With DFT-r2SCAN, we obtain for BaAl₂Si₂ (barium aluminum silicide) [Cmcm] (lattice constants a < c < b) a lattice constant a of 4.329 Å, a lattice constant b of 10.781 Å and a lattice constant c of 10.266 Å.

With r²SCAN+rVV10 with HSE06 band edges, we obtain for palladium replacing tungsten (Pd_W) in 2H-tungsten diselenide a zero phonon line (hole capture at charge -1) of 0.78 eV, a relaxation energy (hole capture at charge -1) of 0.07 eV and an emission width at 300 K (hole capture at charge -1) of 0.14 eV.

Calculations on Er on In's site in ZnInGaO4 [R3m] with DD-RSH-CAM (remark: the carriers may be the host's own; a charge may not be stable) yield a highest stable charge of 2 e.

With DFT-r2SCAN, we obtain for B2 NiAl [Pm-3m] (remark: not checked against measurements) a share of the Fermi surface area (open sheets) of 91 % and a share of the Fermi surface area (closed hole pockets) of 10 %.

With r²SCAN-D4/SMD//B3LYP-D4, we obtain for H₃PO₄-assisted hydrolysis of the Si–N bond in the silicon nitride cluster model Si(NH₂)₂F-N(SiH₃)₂ in aqueous solution (3 extra explicit H2O, [etchant] = 1 M, associative pathway) (remark: this method missed its lab check; the change with temperature is unreliable; ωB97M-V's Si-N barriers are far below those from measured etch rates) a log10 of the Eyring rate per bond in s⁻¹ (80 °C, 1 mol/L of etchant) of 7.7 and a log10 of the Eyring rate per bond in s⁻¹ (160 °C, 1 mol/L of etchant) of 6.8.

Calculations on a SrTiO₃/SrZrO₃ superlattice (perovskite structure, (111) orientation) (stress-free P21/c phase, 1/3 cation-plane repeat, pseudocubic a ≤ b ≤ c, monodomain, clamped (constant strain) at 0 K) with DFT (LDA) (remark: not checked against measurements; omits the quantum motion that keeps real SrTiO3 non-polar) yield a permittivity between fields of ±1 MV/cm (normal to the layers) of 44.3, a polarization induced by 1 MV/cm (normal to the layers) of 3.83 μC/cm² and an energy density stored at 1 MV/cm (normal to the layers) of 1.92 J/cm³.

Calculations on vanadium replacing hafnium in hafnium oxide (HfO₂) [Pca2₁] with r²SCAN with HSE06 band edges (remark: less sure for a partly filled d or f shell; the host's gap may be too narrow; this method missed its lab check) yield a transition level above valence band (+1/0) of 2.10 eV, a transition level below conduction band (+1/0) of 3.98 eV, a transition level above valence band (0/-1) of 2.66 eV, a transition level below conduction band (0/-1) of 3.42 eV, a transition level above valence band (-1/-2) of 4.46 eV and a transition level below conduction band (-1/-2) of 1.62 eV.

With rev-vdW-DF2//r²SCAN+rVV10, we obtain for Ge(100)-(2×1) with one SH and one H on each dimer (SH all on the same side of the row) and adsorbed HF (adsorbed without dissociation, 0.78/nm²) (remark: not checked against measurements) an adsorption energy (negative if bound) of -0.48 eV.

With r²SCAN+rVV10, we obtain for one Al atom on free-standing pristine monolayer 1H-WSe2 (remark: this method missed its lab check) a binding energy (at its deepest site, against the free atom, positive if bound) of 0.95 eV, an energy relative to the free atom (at the transition state for passing through) of 1.34 eV, an energy relative to bulk Al (at its deepest site) of 2.78 eV and an energy relative to bulk Al (at the transition state for passing through) of 5.07 eV.

Calculations on O-site N in amorphous In-Zn mixed oxide ([In]:[Zn] = 2:1) (O site originally coordinated by two Zn (2.07, 2.10 Å) and two In (2.17, 2.32 Å), Fermi level at the CBM, relative to ½N₂ and ½O₂) with HISS (remark: a learned potential made the glass; not checked against measurements, and a related check on crystals missed; a single hole may be bound too weakly; one site in one model) yield a formation energy (charge 0) of 4.87 eV.

With DFT-r2SCAN, we obtain for a hydrogen–boron defect pair (Hᵢ–B_Si) in 4H-silicon carbide (4H polytype, charge 0, on the Si site with 4 C at 1.89 to 1.90 Å, atom: C with 1 B at 1.65 Å and 3 Si at 1.90 to 1.92 Å, 1.6 Å from the defect) a Bader charge of C (ground state) of -2.60 e and a change in the Bader charge of C (from the perfect crystal) of 0.13 e.

Calculations on HfO₂ (polar orthorhombic Pca2₁) doped with Ca on 3.12% of the cation sublattice and charge-balanced by vacancies on 1.56% of O sites (ε = -3% (biaxial), (111) film, Hf₃₁CaO₆₃ SQS supercell, uniform P reversal along the tetragonal-mediated path) with HSE06 on r²SCAN+rVV10 geometries (remark: the tetragonal structure is no minimum here, so the path may pass by others) yield a calculated band gap (at the transition state) of 5.34 eV.

Calculations on an N atom (bonded to 3 Si at 1.68 to 1.82 Å; 2.8 Å from the defect's centre; 5.1 Å into the amorphous Si3N4 from the interface at the metal face (0001) of Al0.25Ga0.75N) at an N dangling bond (backed by two Si) (charge -1; 3.2 Å into the amorphous Si3N4 from the interface at the metal face (0001) of Al0.25Ga0.75N) in a stack of Si₃N₄ on the polar planes of Al₀.₂₅Ga₀.₇₅N with PBEsol ΔSCF on HSE06 geometries (remark: atoms' shifts narrowly missed their lab check; one small model of the interface; the defect has rebonded away from its first site) yield a core-level N 1s binding-energy shift (relative to the same atom without the defect) of -0.29 eV, an initial-state part of the N 1s shift (relative to the same atom without the defect) of -0.33 eV and a final-state (screening) part of the N 1s shift (relative to the same atom without the defect) of 0.04 eV.

With HSE06 on r²SCAN geometries, we obtain for an O atom (bonded to 2 In and 2 Ga at 1.91 to 2.43 Å) in a-In–Ga–Zn–O with cation ratio In:Ga:Zn = 3:1:2 (pristine, quenched model 7) (remark: such values missed their lab check; a learned potential made the glass) a quadrupole coupling C_Q of ¹⁷O of 4.77 MHz.

With TASK on r²SCAN geometries, we obtain for 3C-SiC:Sb (F-43m, 1.56% of C sites, [Sb] = 7.6×10²⁰ cm⁻³) (periodically doped with neutral impurities, r2SCAN cell parameters from before doping, excluding SOC) (remark: not checked against measurements; the valence band edge is ill-defined) a calculated mean energy of the Sb p level in the gap (above the valence band edge) of 0.15 eV, a calculated bottom of the Sb p level in the gap (above the valence band edge) of -0.49 eV, a calculated top of the Sb p level in the gap (above the valence band edge) of 0.37 eV, a filling of the Sb p level in the gap of 100 % and a share on Sb of the Sb p level in the gap of 27 %.

Calculations on the reaction H2S(g) → SH* + H* (dissociative adsorption; SH goes to the In atom and H to the P atom) at the two atoms of one dimer (bare In and bare P) on clean (2×4)-reconstructed (001) surface of InP with mixed dimers (2.77 nm² surface cell) with ωB97M-V//r²SCAN+rVV10 (remark: r2SCAN+rVV10 missed its lab check on barriers) yield an activation barrier (from the adsorbed state) of 0.57 eV, a transition-state energy (relative to the separated reactants) of 0.06 eV and a reverse barrier of 1.24 eV.

Calculations on an isolated Ru atom on suspended defect-free graphene, strained 2% biaxially in tension with HSE06+rVV10 on r²SCAN+rVV10 geometries (remark: the same calculation in r2SCAN+rVV10 missed its lab check) yield a binding energy (at its deepest site, against the free atom, positive if bound) of 1.62 eV.

Calculations on a hydrogen–fluorine defect pair (Hᵢ–Fᵢ) in bixbyite indium oxide [Ia3̄] (charge +1, spin 1/2, about C1 symmetry, nucleus: F with 3 In at 2.14 to 2.40 Å and 1 O at 2.43 Å, part of the defect, 4.72 Å from the atom with the most spin) with r²SCAN on HSE06 geometries (remark: the defect's images may have set the spin's place; in a test radical the isotropic part was over 25% off the all-electron value) yield an isotropic ¹⁹F hyperfine coupling a of 13.8 MHz and an axial ¹⁹F hyperfine coupling b (A∥ = a + 2b) of 49.2 MHz.

With PBEsol on HSE06 geometries, we obtain for Ge on N's site in wurtzite AlN [P63mc] (charge 0, spin 1/2, about C1 symmetry, nucleus: N with 4 Al at 1.87 to 1.89 Å, 3.13 Å from the atom with the most spin, mean of 2 alike) an isotropic ¹⁴N hyperfine coupling a of 4.70 MHz, an axial ¹⁴N hyperfine coupling b (A∥ = a + 2b) of 1.65 MHz, a quadrupole coupling eQVzz/h of ¹⁴N of -0.51 MHz and a net spin on the atom (in its Voronoi cell) of 0.033 electrons.

Calculations on LuRh₃B₂ (lutetium rhodium boride) [P6/mmm] with DFT-r2SCAN (remark: not checked against measurements) yield a Fermi surface area summed over both spins of 24.3 Å⁻², a mean Fermi velocity of 6.29 ×10⁵ m/s and a density of states at the Fermi level of 0.346 states/(eV atom).

With ωB97M-V//ωB97X-D3(BJ), we obtain for the gas-phase dissociative ionization e⁻ + InF3(CO) → InF2(CO) + F⁺ + 2 e⁻ (remark: not checked against measurements) a thermochemical threshold energy at 0 K of 22.03 eV.

Calculations on a Zn atom (bonded to 4 O at 1.84 to 2.11 Å) in a-InZnO (In:Zn = 1:5) (pristine, quenched model 2) with DFT-r2SCAN (remark: such values missed their lab check; a learned potential made the glass; the sign means little, as η is near 1) yield a quadrupole coupling C_Q of ⁶⁷Zn of -31.2 MHz and a field-gradient asymmetry η of 0.94.

With DFT-r2SCAN, we obtain for zinc blende AlN with Sc on 45.8% of the cation sites (stress-free, one quasi-random Al26Sc22N48 cell) (remark: not checked against measurements) an energy relative to the wurtzite phase of 125.9 meV per formula unit.

Calculations on gold at an interstitial site (Auᵢ) in α-silicon nitride with r²SCAN with HSE06 band edges (remark: a lower state may be missing) yield a zero phonon line (hole capture at charge 0) of 3.56 eV, a relaxation energy (hole capture at charge 0) of 0.82 eV, a mean phonon energy (hole capture at charge 0) of 72 meV, a lower bound on the Huang Rhys factor (hole capture at charge 0) of 11.4, a classical barrier to nonradiative capture (hole capture at charge 0) of 2.26 eV and an emission width at 300 K (hole capture at charge 0) of 0.61 eV.